Calculations on GaSb (F-43m) with C on 6.25% of the Sb sites (1.1×10²¹ cm⁻³) (periodic array of neutral dopants, at the undoped r2SCAN+rVV10 lattice, no spin-orbit coupling) with DFT-r2SCAN (remark: not checked against measurements) yield a Fermi level below the valence band edge (undoped host with as many holes in jellium) of 0.385 eV. Calculations on one selenium atom on free-standing monolayer hexagonal BN with a 21.8° tilt boundary made of pentagons and heptagons, with B–B bonds (at the permeation transition state, relaxed defect with two inequivalent sides, one labeled upper) with r2SCAN+rVV10 (remark: bonds of the sheet break open) yield a net spin moment of 0.00 μB. Calculations on Fe on Ga's site next to a vacancy of Ga in wurtzite GaN [P63mc] (in its lowest form at each charge) with DFT-r2SCAN (remark: the spin is unsure; not checked against measurements) yield a lowest principal value of the elastic dipole (positive if it expands the crystal) (charge -1, Fermi level at the valence band top) of 0.5 eV, a middle principal value of the elastic dipole (positive if it expands the crystal) (charge -1, Fermi level at the valence band top) of 1.5 eV and a highest principal value of the elastic dipole (positive if it expands the crystal) (charge -1, Fermi level at the valence band top) of 5.1 eV. With RPBE on r2SCAN geometries, we obtain for solute Cr atoms in Zr [P6₃/mmc, hexagonal] (remark: the same calculation in r2SCAN missed its lab check on differences between solutes) an equilibrium activation energy of diffusion by vacancies, from its most stable site of 2.79 eV. Calculations on an ordered monolayer of the sulfonic acid C6H6O3S (R-SO3H → RSO3* + H*, R = phenyl, H* on a surface anion) on pristine m-HfO₂(001) with BEEF-vdW on rev-vdW-DF2 geometries (remark: not checked against measurements; the surface may rebuild to a lower form; a small difference, which magnifies errors; at one density or more, includes a rearrangement of the surface) yield a reaction energy per added molecule (on going from 2.53 to 3.79 per nm², negative if favourable) of -1.3 eV. With ωB97M-V//ωB97X-D3(BJ), we obtain for the gas-phase oxidative addition Rh(C2H4)(acac) + N2H4 → Rh(C2H4)(acac)(NH2)2 (acac: acetylacetonate) (remark: spin-contaminated) a Eckart tunneling factor at the highest transition state (100 °C) of 3.2, a Eckart tunneling factor at the highest transition state (200 °C) of 2, a Eckart tunneling factor at the highest transition state (300 °C) of 1.6 and a Eckart tunneling factor at the highest transition state (400 °C) of 1.4. With PBEsol + Landauer transport, we obtain for the (101̄4) twin boundary of TaN with the WC structure (remark: the same calculation in r2SCAN missed its lab check on pure metals' clean boundaries; a lower structure may exist; sensitive to the cell, as the crystal has few channels) a specific resistance of 230 fΩ m², a mean electron reflection probability of 88.4 % and a Landauer conductance per area of 0.003844 ×10¹⁵ S/m². With DFT-r2SCAN, we obtain for Ni at the Al position in aluminum arsenide AlAs (lowest formation energy configuration for each q) (remark: not checked against measurements) a relaxation volume (charge 0) of -5.7 Å³, a slope of the formation energy with tensile biaxial strain in the (001) plane (charge 0) of 28 meV/% and a slope of the formation energy with tensile strain under uniaxial stress along [110] (charge 0) of 14 meV/%. With r2SCAN ΔSCF on r2SCAN+rVV10 geometries, we obtain for a Cl atom (bonded to W, and to Rh of the surface) of intact adsorbed WOCl4 on bare Rh(111) (coverage 1.01 per nm²) (remark: its lab check passed, but had no case like this; partly dissociated, with a bond stretched by over 18%; at best metastable, as a reacted form is lower) a core-level Cl 2p3/2 binding energy (from the Fermi level, calibrated to one measured line) of 198.91 eV. With HSE06 ΔSCF on r2SCAN geometries, we obtain for a defect pair of a substitutional Be atom and a substitutional O atom in cubic diamond (C) (charge -2, atom: Be with 1 O at 1.59 Å and 3 C at 1.64 to 1.65 Å, part of the defect) (remark: such values missed their lab check, which had only other elements; one k-point can split like atoms by about 0.3 eV) a core-level Be 1s binding-energy shift (relative to Be on C's site at charge -2) of 1.73 eV. Calculations on the band of the O-H stretch of weakly hydrogen-bonded OH bonded to Si (one mode per cell) at the reacting site after the step O-H* + Hf(MeCp)2Me(OMe) → O-Hf(MeCp)Me(OMe)* + MeCpH on α-cristobalite SiO2(101) with 4.9 single silanols per nm² (1.6 nm² cell) with rev-vdW-DF2 (remark: not checked against measurements; the product may have lower forms) yield an infrared intensity (per cell, field normal to the surface) of 0.1 km/mol. Calculations on a PtSSe (S-Pt-Se from the bottom) on SnS₂ bilayer midway between AbC AcB and AbC BaC stacking (registry given bottom first, anions in caps, strained to a shared lattice constant a) with HSE06-D3(BJ) on r2SCAN+rVV10 geometries (remark: not checked against measurements) yield an electrostatic potential step (vacuum above minus below) of 690.0 mV. With DFT-PBEsol, we obtain for Cr/Si(100)-p(2×2) (single adatom, clean surface with buckled dimers) (remark: the same calculation in r2SCAN+rVV10 missed its lab check on metal adatoms; the adatom is metastable, as it's lower once it enters or rearranges the surface) an adsorption energy from the free atom (negative if bound) of -3.376 eV. With ωB97M-V/SMD//B3LYP-D4, we obtain for Si nitride Si-N scission by H₂SO₄ (SiF₃-NHSiH₃ cluster, aqueous phase) (3 extra explicit H2O, [preassociated etchant] = 1 M, associative mechanism) (remark: this method missed its lab check; counts from a minimum that may not be reached; rough, as its top isn't a saddle; ωB97M-V's Si-N barriers are far below those from measured etch rates) a Gibbs energy barrier at 25 °C (largest rise from the reactants or any minimum reached first, even off the path) of 57.4 kJ/mol and a log10 of the Eyring rate per bond in s⁻¹ (25 °C, 1 mol/L of preassociated etchant) of 2.7. With DFT-HSE06, we obtain for an As dangling bond (backed by two Ga and one As) with Se in place of the As near the interface of Al2O3 on As-terminated GaAs(001) (in GaAs, 1.2 Å from the lower As-terminated GaAs(001)/Al₂O₃ interface (no. 2)) (remark: one site in one model) a net spin moment (charge state 0) of 0.00 μB, a length of the Se atom's shortest bond, to As (charge state 0) of 2.448 Å and an intrinsic atomic orbital (IAO) charge of the Se atom (charge state 0) of -0.05 e. With DFT-r2SCAN, we obtain for a Zn atom (neighbours O at 1.92, 1.94 and 2.07 Å; H at 1.62 Å; nearest metal Zn at 2.73 Å; 1.62 Å from the defect) at an O vacancy holding one H (charge -1; as H on metal; the missing O was bonded to 1 In, 1 Ga and 2 Zn; nearest metals In at 2.0 Å, Zn at 2.0 Å, Zn at 2.1 Å, Ga at 2.2 Å and Zn at 3.4 Å) in amorphous In-Ga-Zn oxide (In:Ga:Zn = 1:1:2) (remark: such values missed their lab check; a learned potential made the glass; metals trap two of the electrons, and in HSE06 such forms are almost never as stable as charge +1) a quadrupole coupling C_Q of ⁶⁷Zn of 18.3 MHz and a field-gradient asymmetry η of 0.14. With HSE06 on r2SCAN geometries, we obtain for an In atom (bonded to 5 O; 3.50 Å from the defect) at an O vacancy holding two H (charge 0; as two H on metals; the missing O was bonded to 4 In; nearest metals In at 2.1 Å, In at 2.3 Å, In at 2.4 Å, In at 2.8 Å and Zn at 3.7 Å) in a-InZnO (In:Zn = 2:1) (remark: such values missed their lab check, which had only other elements; a learned potential made the glass) a quadrupole coupling C_Q of ¹¹⁵In of 149 MHz. With DFT-r2SCAN, we obtain for Cr at the coincidence interface of Cu(111) with bcc Ta(110) (one solute atom per 0.78 nm², matched at 14:10 surface cells, rotated by 10.2°, Ta strained by 3.1% and -2.7%) (remark: not checked against measurements; an idealized interface, with no sites tried inside the Ta; the conductor would break within itself first) a free-surface segregation energy from a substitutional site in bulk Cu (negative if bound) (solute on the Ta fracture surface) of -0.13 eV. With DFT-r2SCAN, we obtain for Ir on B's site in TiB2 [P6/mmm] a Bader charge of Ir of -1.78 e, a magnetic moment of Ir of 0 μB, a relaxation volume of 18.5 Å³, a shortest Ir-B distance of 1.97 Å and a shortest Ir-Ti distance of 2.49 Å. Calculations on interstitial O near the interfaces of the Si(001)/SiO₂/HfO₂ stack (1.6 Å into the amorphous HfO2 from interface 2, the first interface of SiO2 with HfO2, bonded to 4 Hf at charge -2) with DFT-r2SCAN (remark: one site in one model; shallow levels aren't counted) yield a stable charge across the gap of Si of -2 e. Calculations on a C atom (bonded to 4 F) of intact adsorbed CF4 on bare (0001)-oriented β-Si₃N₄ surface (surface concentration Γ = 0.67 nm⁻²) with PBEsol ΔSCF on r2SCAN+rVV10 geometries (remark: its lab check passed, but had no case like this; the surface is metastable, as it has a lower form; at best metastable, as a reacted form is lower; less sure, as electrons probably drifted into a level that the hole pulls down; functionals disagree widely) yield a core-level C 1s binding energy (from the vacuum level of the adsorbate-free surface, calibrated to one measured line) of 300.76 eV. Calculations on the Al adatom on single-layer 1T-SnS₂ (unreacted on the surface) with HSE06+D3(BJ)//r2SCAN+rVV10 (remark: the same calculation in r2SCAN+rVV10 missed its lab check; the intact adatom is only metastable; the program warned about an electronic state) yield a binding energy against the free atom (positive if bound) of 2.37 eV. Calculations on B on O's site in wurtzite BeO [P63mc] (charge -3, no free-carrier scattering, 1e20 defects/cm³) with HSE06 (partly with r2SCAN force constants) + T-matrix and Boltzmann transport (remark: the same calculation in r2SCAN missed its lab check on dopants that give free carriers; the defect's scattering is probably a little low) yield a lattice thermal conductivity at 300 K (perpendicular to c) of 147 W/(m K) and a lattice thermal conductivity at 300 K (along c) of 144 W/(m K). With HSE06 on r2SCAN geometries, we obtain for a Zn atom (bonded to 5 O; to 4 O without the defect; 2.72 Å from the defect) at interstitial H (charge -1; as a hydroxyl; nearest metals Zn at 2.5 Å, Zn at 2.7 Å, In at 2.8 Å, Zn at 2.8 Å and In at 3.1 Å) in a-InZnO (In:Zn = 1:2) (remark: such values missed their lab check; a learned potential made the glass; it may ionize in a larger cell; metals trap two of the electrons, and in HSE06 such forms are almost never as stable as charge +1; includes a lasting rearrangement of the glass) a quadrupole coupling C_Q of ⁶⁷Zn of 24.3 MHz. Calculations on an O atom (of a hydroxyl; neighbours Zn at 1.94 Å (which has 4 O), Zn at 2.05 Å (4 O), Zn at 2.25 Å (3 O); H at 0.969 Å; 0.97 Å from the defect) at interstitial H (charge -1; as a hydroxyl; nearest metals Zn at 2.3 Å, Zn at 2.4 Å, Zn at 2.4 Å, Zn at 2.7 Å and Ga at 2.9 Å) in a-GaZnO (Ga:Zn = 1:2) with LAK on r2SCAN geometries (remark: such values missed their lab check; a learned potential made the glass; it may ionize in a larger cell; metals trap two of the electrons, and in HSE06 such forms are almost never as stable as charge +1; includes a lasting rearrangement of the glass) yield a quadrupole coupling C_Q of ¹⁷O of -6.21 MHz and a field-gradient asymmetry η of 0.63. Calculations on Ag at the Hf position in hafnium zirconium oxide HfZrO₄ [Pc, monoclinic] (spin magnetic moments of 1 and 0 μB in charge states -2 and -3, respectively) with HISS (remark: the host also self-traps holes; such values missed their lab check) yield a vertical emission energy if radiative (hole capture at charge -3) of 2.16 eV and a vertical photoionization energy (hole release from charge -2) of 4.57 eV. Calculations on a gain peak (mostly the symmetric C-H stretch of CH2 bonded to C and Zn) in the infrared difference spectrum (after less before, reacting groups only, field normal to the surface, 20 cm-1 line width) of the step ZnEt2 → ZnEt* + Et* on p(2×2)-O on Ru(0001) at a quarter monolayer in hcp hollows (1.0 nm² supercell) with r2SCAN+rVV10 (remark: not checked against measurements; the product may have lower forms) yield an infrared intensity gained (per cell, as that of one line of the same height) of 8.7 km/mol. Calculations on the reaction H2O2* → OOH* + H* on Ir(111) precovered with 7.8 CO per nm² (1.03 nm² cell) with r2SCAN+rVV10//rev-vdW-DF2 (remark: the same calculation in rev-vdW-DF2 missed its lab check on clean surfaces' barriers; the layer rearranges into a higher form than its reference, and a lower one may exist; it binds differently on the clean surface) yield an energy of the transition state less that on the clean surface, both relative to the gas of 0.24 eV. Calculations on a Ge vacancy near the interface of HfO2/SiO2 on Si0.75Ge0.25(001) strained to Si (1.7 Å into the Si0.75Ge0.25 from interface 4, the lower (001) face of Si0.75Ge0.25 against SiO2, at a site bonded to 4 Si, Fermi level at the VBM of Si0.75Ge0.25, against Ge) with HISS (remark: one site in one model; includes a wider rearrangement of the stack; the defect moves or rebonds away from this site; not checked against measurements) yield a formation energy (charge 0) of 1.32 eV and a formation energy (charge -1) of 2.88 eV. With harmonic transition-state theory on optB88-vdW//rev-vdW-DF2, we obtain for the reaction SiH3CH3* → SiH2CH3* + H* on Si-terminated NbSi2(10-12) precovered with 13.7 Si per nm² (1.53 nm² cell) (remark: the same calculation in rev-vdW-DF2 missed its lab check on clean surfaces' barriers; the layer has a lower arrangement that the search missed) a log10 of the forward rate constant in s⁻¹ (200 °C) of 3.9, a log10 of the forward rate constant in s⁻¹ (300 °C) of 5.2, a log10 of the forward rate constant in s⁻¹ (400 °C) of 6.1, a log10 of the backward rate constant in s⁻¹ (300 °C, per site at unit coverages) of -1.5 and a log10 of the reaction probability per collision from the gas (300 °C) of -5.8. With ωB97M-V/SMD//B3LYP-D4, we obtain for the aqueous cleavage of the Si-O bond of Si(OH)3-OB(OH)3⁻ (a cluster model of borosilicate glass) by OH⁻ with N(CH3)4⁺ (3 extra explicit H2O, [preassociated etchant] = 1 M, associative mechanism) (remark: this method missed its lab check) a Gibbs energy of the reactant complex relative to the separated reactants (25 °C) of -15.6 kJ/mol, a Gibbs energy of the first transition state relative to the separated reactants (Si-O forms and H transfer, 25 °C) of 48.5 kJ/mol, a Gibbs energy of the intermediate relative to the separated reactants (adduct, 25 °C) of 28.0 kJ/mol, a Gibbs energy of the second transition state relative to the separated reactants (Si-O breaks and H transfer, 25 °C) of 43.6 kJ/mol and a Gibbs energy of the product complex relative to the separated reactants (25 °C) of -5.9 kJ/mol. Calculations on the mean spectrum of 8 random O atoms in a-GaZnO (Ga:Zn = 1:5) (quenched structure 3, no defects, broadening of 1 eV, energy axis shifted so the ZnO peak matches experiment) with LAK with a full core hole on r2SCAN geometries (remark: not checked against measurements; a learned potential made the glass) yield a peak cross-section of the O K-edge absorption (the only peak) of 1.00 Mb.